Simulation summary

Task: estimate the optB88-vdW//r²SCAN+rVV10 result for the reaction Hf(NMe2)4 → C8H23HfN4* + H* (by C-H scission; Hf(NMe2)4 = tetrakis(dimethylamido)hafnium) at a full inhibitor layer of phenol (bound by phenol → C6H5O* + ½ H2; 2.5 per nm²) on bare ruthenium(0001) (supercell area of 1.57 nm²) (remark: not checked against measurements).
Answer: energy of the transition state with respect to the separated reactants -0.08 eV, activation energy Ea referenced to the adsorbed state 0.95 eV, transition-state energy difference between the inhibited and uninhibited surfaces (inhibited − uninhibited, each at its best site) 2.65 eV and adsorbed-product state energy with respect to the isolated reactants -0.90 eV